Within WC, Mn₂PdPtTe₈ (C2/m, #12) (remark: doubtful: it includes the strain energy of another functional's geometry) is found to have an excess enthalpy over a mechanical mixture of P2/m MnPdTe₄ and P2/m MnPtTe₄ of -0.036 meV atom⁻¹.